Computed values

* amorphous SiO2 with 4.1 OH per nm², reaction O-H* + Hf(NMe2)4 → O-Hf(NMe2)3* + HNMe2 (Hf(NMe2)4 = tetrakis(dimethylamido)hafnium) at a full inhibitor layer of butyltrihydroxysilane (bound by Si(nBu)(OH)3 + H* → SiC4H11O2* + H2O; 2.8 per nm²), 1.45 nm² cell, gas at 10 Pa: transition-state theory on ωB97M-V//r2SCAN+rVV10 (remark: not checked against measurements; an unconfirmed saddle; one patch of a glass that a learned potential made; the separated products may be too high; the slab has a lower form; with estimated vibrations) log₁₀ of the net reaction rate per surface site (s⁻¹) at 150 °C, side reactions ignored -0.6, log₁₀ of the net reaction rate per surface site (s⁻¹) at 250 °C, side reactions ignored -1.5, log₁₀ of the net reaction rate per surface site (s⁻¹) at 350 °C, side reactions ignored -2.1
* gas-phase dissociation SiMe(SH)⁻ → Si(SH) + CH3⁻: ωB97M-V//ωB97X-D3(BJ) (remark: not checked against measurements) energy change on dissociation at 0 K 3.54 eV